Crystal; Case; Theory; Result
NH adsorbed on the Ru(0001) surface with 9.8 preadsorbed NH per nm²; slab cell with a surface area of 1.02 nm²; rev-vdW-DF2; "d_min(N–Ru), adsorbate N to surface Ru 1.98 angstrom; N–H bond length in the adsorbate 1.03 angstrom"
imidazole adsorbed on bare RuO2(110); coverage 0.85 per nm², intact; rev-vdW-DF2; d_min(N_ads-Ru_surf) 2.10 angstrom